Ba3NbSn2O9 in P-3m1 | HSE06 | calculated band gap 0.00 eV
(311) cubic Pt3Al surface in No. 221, 7.0 Å thick | PBEsol | electronic density of states near the Fermi level (within about 0.2 eV) 0.705 states/eV per atom
trigonal LaH2I in No. 164, 2D form, thickness 1 layer | HSE06+D3 | valence band maximum below the vacuum level 6.50 eV
Mg4LaZn8 in C2/m, neutral Zn vacancy (site 2 of 4), 26-atom cell, from the pure elements | vdW-DF2 (remark: doubtful: it includes the strain energy of another functional's geometry) | defect formation enthalpy ΔH_f 0.20 eV